1. Ba2Pt4GeAs3 (P-4m2): r2SCAN cell volume per atom 21.0 A^3/atom